Simulation summary

[anisotropic Eliashberg theory in r2SCAN] SrGe2 (strontium digermanide) [P-3m1, #164]: superconducting temperature by anisotropic Eliashberg theory in r2SCAN, with any correction for spin-orbit coupling = 0.0 K
[anisotropic Eliashberg theory in r2SCAN] Y2Ni2Ga [Immm, #71]: superconducting temperature by anisotropic Eliashberg theory in r2SCAN, with any correction for spin-orbit coupling = 0.2 K
[anisotropic Eliashberg theory in r2SCAN] Cu3SeBr2 [Imm2, #44]: superconducting temperature by anisotropic Eliashberg theory in r2SCAN, with any correction for spin-orbit coupling = 0.0 K
[anisotropic Eliashberg theory in r2SCAN] Zr2Ni2Pd [Immm, #71], spin-orbit: if heavy: superconducting temperature by anisotropic Eliashberg theory in r2SCAN, with any correction for spin-orbit coupling = 3.6 K
[anisotropic Eliashberg theory in r2SCAN] Y4P3 [R-3m, #166]: superconducting temperature by anisotropic Eliashberg theory in r2SCAN, with any correction for spin-orbit coupling = 0.0 K
[anisotropic Eliashberg theory in r2SCAN] Pd3S4 [Fd-3m, #227]: superconducting temperature by anisotropic Eliashberg theory in r2SCAN, with any correction for spin-orbit coupling = 0.0 K
[anisotropic Eliashberg theory in r2SCAN] D023 ZrAl3 [I4/mmm]: superconducting temperature by anisotropic Eliashberg theory in r2SCAN, with any correction for spin-orbit coupling = 0.0 K
[anisotropic Eliashberg theory in r2SCAN] Sc2Si3 [Fdd2, #43]: superconducting temperature by anisotropic Eliashberg theory in r2SCAN, with any correction for spin-orbit coupling = 0.2 K
[anisotropic Eliashberg theory in r2SCAN] α-titanium silicocarbide: superconducting temperature by anisotropic Eliashberg theory in r2SCAN, with any correction for spin-orbit coupling = 0.7 K
[anisotropic Eliashberg theory in r2SCAN] YCu2 [Imma, #74]: superconducting temperature by anisotropic Eliashberg theory in r2SCAN, with any correction for spin-orbit coupling = 0.8 K
[anisotropic Eliashberg theory in r2SCAN] PrNiZn4 [P-6m2]: superconducting temperature by anisotropic Eliashberg theory in r2SCAN, with any correction for spin-orbit coupling = 1.5 K
[anisotropic Eliashberg theory in r2SCAN] Sc3SiSe2 [C2/c, #15]: superconducting temperature by anisotropic Eliashberg theory in r2SCAN, with any correction for spin-orbit coupling = 0.0 K